Simulation summary

[HSE06 on r2SCAN geometries] a-In–Ga–Zn–O with cation ratio In:Ga:Zn = 1:4:1, O atom (bonded to 1 In, 1 Ga and 1 Zn; 3.66 Å from the defect) at an O vacancy (charge +2; the missing O was bonded to 1 Ga and 2 Zn; nearest metals Ga at 2.2 Å, Zn at 2.4 Å, Zn at 2.6 Å, Ga at 3.2 Å and Ga at 3.5 Å) (remark: such values missed their lab check; a learned potential made the glass; includes a lasting rearrangement of the glass): ¹⁷O C_Q = 5.43 MHz